Crystal  Case  Method  Remark  Result
inward diffusion of H at the Ir(111) surface  1.7 H atoms/nm², from its most stable site on the surface to that up to 2.15 Å deep  r²SCAN+rVV10 on rescaled rev-vdW-DF2 geometries  -  energy barrier for the entire pathway, neglecting zero-point vibrational energy 1.77 eV
α-cristobalite SiO2(101) with 4.9 single silanols per nm²  reaction O-BCl2* + NH3 → O-BCl(NH2)* + HCl (co-reactant's ligand exchange; following O-H* + BCl3 → O-BCl2* + HCl; the grafted B is bonded to one O of the surface), 1.63 nm² cell  rev-vdW-DF2//r²SCAN+rVV10  r2SCAN+rVV10 missed its lab check on barriers; other bonds change too  overall energy barrier including desorption (largest rise from any state to a later one) 1.09 eV
Si(100)-(2×1):H with one H on each dimer atom  etch step (*Si)2SiCl2 → the surface without it + SiCl2(g) (SiCl2 leaving; once the site has reacted with 1 HCl), cell area 1.18 nm²  rev-vdW-DF2//r²SCAN+rVV10  r2SCAN+rVV10 missed its lab check on barriers; a spin crossing wasn't calculated; the saddle may be that of another motion  overall barrier including desorption (largest rise from any state to a later one) 2.99 eV
fluorinated m-HfO₂(1̄11), F areal density 18.3 × 10¹⁴ cm⁻²  ligand transfer F* + AlCl(CH3)2 → CH3* + AlFCl(CH3), which hands CH3 to a top Hf atom (originally bonded to 5 F and 3 O; already with 1 CH3 in place of as many F), cell area 1.31 nm²  r²SCAN+rVV10  this method missed its lab check on barriers; a higher saddle may lie on the way; a lower path may exist; a surface atom is also pulled from its site; the barrier may be largely the molecule's release from another site; the product has a lower form; the starting surface has a lower form; the surface is metastable, as it has a lower form  overall barrier including desorption (largest rise from any state to a later one) 2.86 eV
diffusion of subsurface O toward the Al/Sc-terminated Al₃Sc(111) surface  O areal density 1.1 nm⁻², from the energetically preferred site 2.15–4.3 Å below the surface to that in the top 2.15 Å  BEEF-vdW on rescaled rev-vdW-DF2 geometries  not checked against measurements  energy barrier for the entire pathway, neglecting zero-point vibrational energy 0.15 eV
W(110) with 0.9 Br per nm² on its terrace  etch step *WBr + *Br → WBr2(g) (the W is an adatom, and takes Br from the terrace), 1.13 nm² cell  r²SCAN+rVV10  not checked against measurements; a higher saddle may lie on the way; the open-shell product is less sure  overall barrier including desorption (largest rise from any state to a later one) 7.08 eV